Simulation summary

r²SCAN+U+rVV10 run on RbCuCl3 in C2/c finished: number of 4p electrons per rubidium atom in filled states = 6.0, occupied Rb 4p band center relative to the valence band maximum = -8.96 eV, number of 3d electrons per copper atom in filled states = 9.3, occupied Cu 3d band center relative to the valence band maximum = -3.40 eV, number of 3p electrons per chlorine atom in filled states = 5.6, occupied Cl 3p band center relative to the valence band maximum = -1.86 eV
r²SCAN+rVV10 run on C₇H₉Br₄NTi in Aea2 finished: number of 2p electrons per carbon atom in filled states = 2.9, occupied C 2p band center relative to the valence band maximum = -4.19 eV, number of 4p electrons per bromine atom in filled states = 5.3, occupied Br 4p band center relative to the valence band maximum = -1.31 eV
r²SCAN+U run on AcO₄W in C2/c finished: number of 6d electrons per actinium atom in filled states = 1.0, occupied Ac 6d band center relative to the valence band maximum = -4.85 eV, number of 5f electrons per actinium atom in filled states = 0.4, occupied Ac 5f band center relative to the valence band maximum = -4.25 eV, number of 5d electrons per tungsten atom in filled states = 3.2, occupied W 5d band center relative to the valence band maximum = -5.11 eV
DFT (r2SCAN) run on Co₃La₄Ni in Pmm2 finished: number of 3d electrons per nickel atom in filled states = 8.8, centroid of the occupied Ni 3d PDOS (EF = 0) = -2.02 eV
DFT (r2SCAN) run on EuHg in Pm3̄m finished: number of 5d electrons per europium atom in filled states = 1.9, centroid of the occupied Eu 5d PDOS (EF = 0) = -2.09 eV, number of 4f electrons per europium atom in filled states = 6.9, centroid of the occupied Eu 4f PDOS (EF = 0) = -0.43 eV, number of 5d electrons per mercury atom in filled states = 9.9, centroid of the occupied Hg 5d PDOS (EF = 0) = -7.57 eV
DFT (r2SCAN) run on AgInZr₂ in I4/mmm finished: number of 5p electrons per indium atom in filled states = 2.6, centroid of the occupied In 5p PDOS (EF = 0) = -2.39 eV
DFT (r2SCAN) run on Ga₂Pd₃Pt₃ in Pmmm finished: number of 4p electrons per gallium atom in filled states = 2.0, centroid of the occupied Ga 4p PDOS (EF = 0) = -4.37 eV
DFT (r2SCAN) run on Ge₅Pt₃Sr₂ in Ibam finished: number of 5d electrons per platinum atom in filled states = 9.0, centroid of the occupied Pt 5d PDOS (EF = 0) = -3.84 eV, number of 4s electrons per germanium atom in filled states = 1.5, centroid of the occupied Ge 4s PDOS (EF = 0) = -8.73 eV, number of 4p electrons per germanium atom in filled states = 2.9, centroid of the occupied Ge 4p PDOS (EF = 0) = -3.53 eV
DFT (r2SCAN) run on Ca2FeSi2 in C2/m finished: number of 3d electrons per iron atom in filled states = 6.7, centroid of the occupied Fe 3d PDOS (EF = 0) = -2.62 eV, number of 3p electrons per silicon atom in filled states = 3.7, centroid of the occupied Si 3p PDOS (EF = 0) = -2.27 eV
r²SCAN+rVV10 run on C18H14BrN3O2S in P-1 finished: number of 2p electrons per carbon atom in filled states = 2.7, occupied C 2p band center relative to the valence band maximum = -5.12 eV, number of 1s electrons per hydrogen atom in filled states = 0.7, occupied H 1s band center relative to the valence band maximum = -6.09 eV, number of 2p electrons per oxygen atom in filled states = 4.4, occupied O 2p band center relative to the valence band maximum = -4.32 eV
DFT (r2SCAN) run on CaRhZn11 in C2/m finished: number of 4d electrons per rhodium atom in filled states = 8.9, centroid of the occupied Rh 4d PDOS (EF = 0) = -2.58 eV, number of 3d electrons per zinc atom in filled states = 10, centroid of the occupied Zn 3d PDOS (EF = 0) = -7.68 eV
r²SCAN+rVV10 run on Ce2USe4 in I-42d finished: number of 4p electrons per selenium atom in filled states = 4.5, centroid of the occupied Se 4p PDOS (EF = 0) = -4.24 eV
r²SCAN+U run on Cs2ZnFe3F12 in C2/m finished: number of 2p electrons per fluorine atom in filled states = 5.7, occupied F 2p band center relative to the valence band maximum = -5.36 eV
r²SCAN+rVV10 run on C₁₈H₃₆I₂₀N₄ in P1̄ finished: number of 2p electrons per carbon atom in filled states = 2.9, occupied C 2p band center relative to the valence band maximum = -5.74 eV, number of 1s electrons per hydrogen atom in filled states = 0.7, occupied H 1s band center relative to the valence band maximum = -5.69 eV, number of 2p electrons per nitrogen atom in filled states = 2.7, occupied N 2p band center relative to the valence band maximum = -6.00 eV
r²SCAN+U run on Bi₂FeO₆Zn in R3 finished: number of 3d electrons per iron atom in filled states = 5.7, occupied Fe 3d band center relative to the valence band maximum = -5.81 eV, number of 2p electrons per oxygen atom in filled states = 5.1, occupied O 2p band center relative to the valence band maximum = -2.99 eV
DFT (r2SCAN) run on In₂RhYb in Cmcm finished: number of 5s electrons per indium atom in filled states = 1.0, centroid of the occupied In 5s PDOS (EF = 0) = -6.02 eV, number of 5p electrons per indium atom in filled states = 2.0, centroid of the occupied In 5p PDOS (EF = 0) = -2.91 eV
DFT (r2SCAN) run on LaMg₄Zn₂ in P4₂/mnm finished: number of 5d electrons per lanthanum atom in filled states = 2.9, centroid of the occupied La 5d PDOS (EF = 0) = -1.48 eV, number of 4f electrons per lanthanum atom in filled states = 0.1, centroid of the occupied La 4f PDOS (EF = 0) = -1.16 eV, number of 3d electrons per zinc atom in filled states = 10, centroid of the occupied Zn 3d PDOS (EF = 0) = -7.34 eV
DFT (r2SCAN) run on F₇Fr₃Hg₂ in I4/mmm finished: number of 5d electrons per mercury atom in filled states = 9.9, occupied Hg 5d band center relative to the valence band maximum = -4.30 eV, number of 2p electrons per fluorine atom in filled states = 5.8, occupied F 2p band center relative to the valence band maximum = -2.37 eV
DFT (r2SCAN) run on AgCu₃ in P2₁/m finished: number of 3d electrons per copper atom in filled states = 9.8, centroid of the occupied Cu 3d PDOS (EF = 0) = -2.85 eV, number of 4d electrons per silver atom in filled states = 9.8, centroid of the occupied Ag 4d PDOS (EF = 0) = -5.11 eV
r²SCAN+rVV10 run on C₁₀H₁₆F₆N₁₀O₂Si in P1̄ finished: number of 2p electrons per nitrogen atom in filled states = 3.7, occupied N 2p band center relative to the valence band maximum = -5.09 eV, number of 1s electrons per hydrogen atom in filled states = 0.5, occupied H 1s band center relative to the valence band maximum = -7.24 eV, number of 2p electrons per fluorine atom in filled states = 5.7, occupied F 2p band center relative to the valence band maximum = -3.79 eV
DFT (r2SCAN) run on Fe3Ir3Ga2 in Pmmm finished: number of 4p electrons per gallium atom in filled states = 2.5, centroid of the occupied Ga 4p PDOS (EF = 0) = -4.87 eV
DFT (r2SCAN) run on AuCu₅ in P4/mmm finished: number of 3d electrons per copper atom in filled states = 9.8, centroid of the occupied Cu 3d PDOS (EF = 0) = -2.90 eV, number of 5d electrons per gold atom in filled states = 9.7, centroid of the occupied Au 5d PDOS (EF = 0) = -5.09 eV
DFT (r2SCAN) run on In₂₁La₄Pd₁₀ in C2/m finished: number of 5d electrons per lanthanum atom in filled states = 2.3, centroid of the occupied La 5d PDOS (EF = 0) = -2.39 eV, number of 4f electrons per lanthanum atom in filled states = 0.2, centroid of the occupied La 4f PDOS (EF = 0) = -1.56 eV, number of 4d electrons per palladium atom in filled states = 9.3, centroid of the occupied Pd 4d PDOS (EF = 0) = -3.31 eV
DFT (r2SCAN) run on Au₇Ga₅La in Imm2 finished: number of 4s electrons per gallium atom in filled states = 1.2, centroid of the occupied Ga 4s PDOS (EF = 0) = -7.08 eV, number of 4p electrons per gallium atom in filled states = 2.3, centroid of the occupied Ga 4p PDOS (EF = 0) = -4.47 eV
r²SCAN+rVV10 run on AlK₃P₄Sr₃ in P6₃mc finished: number of 3p electrons per potassium atom in filled states = 6.0, occupied K 3p band center relative to the valence band maximum = -14.27 eV, number of 3p electrons per aluminum atom in filled states = 2.0, number of 3p electrons per phosphorus atom in filled states = 4.7, occupied P 3p band center relative to the valence band maximum = -1.11 eV
DFT (r2SCAN) run on CrNb₂Rh₉ in P4/mmm finished: number of 4d electrons per niobium atom in filled states = 4.0, centroid of the occupied Nb 4d PDOS (EF = 0) = -3.26 eV, number of 3d electrons per chromium atom in filled states = 4.9, centroid of the occupied Cr 3d PDOS (EF = 0) = -2.18 eV, number of 4d electrons per rhodium atom in filled states = 8.2, centroid of the occupied Rh 4d PDOS (EF = 0) = -3.03 eV
DFT (r2SCAN) run on GdMg₃ in Fm3̄m finished: number of 5d electrons per gadolinium atom in filled states = 3.3, centroid of the occupied Gd 5d PDOS (EF = 0) = -1.47 eV, number of 4f electrons per gadolinium atom in filled states = 7.0, centroid of the occupied Gd 4f PDOS (EF = 0) = -5.82 eV
r²SCAN+rVV10 run on C18H12FeN5O3 in P21 finished: number of 2p electrons per nitrogen atom in filled states = 3.4, occupied N 2p band center relative to the valence band maximum = -5.68 eV, number of 1s electrons per hydrogen atom in filled states = 0.6, occupied H 1s band center relative to the valence band maximum = -6.50 eV
DFT (r2SCAN) run on VPd12Bi3 in P4/mmm finished: number of 3d electrons per vanadium atom in filled states = 3.6, centroid of the occupied V 3d PDOS (EF = 0) = -1.80 eV, number of 4d electrons per palladium atom in filled states = 9.3, centroid of the occupied Pd 4d PDOS (EF = 0) = -2.96 eV, number of 6s electrons per bismuth atom in filled states = 1.7, centroid of the occupied Bi 6s PDOS (EF = 0) = -11.49 eV
r²SCAN+U run on CrEuGeO₅ in Pbam finished: number of 5d electrons per europium atom in filled states = 1.1, occupied Eu 5d band center relative to the valence band maximum = -3.82 eV, number of 4f electrons per europium atom in filled states = 6.3, occupied Eu 4f band center relative to the valence band maximum = -0.93 eV, number of 3d electrons per chromium atom in filled states = 4.1, occupied Cr 3d band center relative to the valence band maximum = -2.45 eV
r²SCAN+U run on Cl₆Cu₄FMn in F4̄3m finished: number of 3d electrons per copper atom in filled states = 9.7, centroid of the occupied Cu 3d PDOS (EF = 0) = -1.05 eV, number of 3d electrons per manganese atom in filled states = 5.2, centroid of the occupied Mn 3d PDOS (EF = 0) = -4.08 eV, number of 3p electrons per chlorine atom in filled states = 5.6, centroid of the occupied Cl 3p PDOS (EF = 0) = -4.17 eV
DFT (r2SCAN) run on full-Heusler BiLi₂Tl finished: number of 6s electrons per thallium atom in filled states = 1.8, occupied Tl 6s band center relative to the valence band maximum = -6.02 eV, number of 6p electrons per thallium atom in filled states = 1.8, occupied Tl 6p band center relative to the valence band maximum = -2.46 eV, number of 6s electrons per bismuth atom in filled states = 1.7, occupied Bi 6s band center relative to the valence band maximum = -10.50 eV